Simulation summary

Compound	Space group	Case	Method	Strain perpendicular to the (11-20) plane [%]
CuPt-ordered AsIn<sub>2</sub>Sb	-	+1.6% biaxial strain in the (11-20) plane	PBEsol	-1.116
HfTaNi6	P-6m2	-1% biaxial strain in the (11-20) plane	PBEsol	0.842
trigonal Se	-	+1% biaxial strain in the (11-20) plane	PBE+D3(BJ)	-0.959
Sr3ZrTi2O9	P-3m1	-1.5% biaxial strain in the (11-20) plane	PBEsol	1.065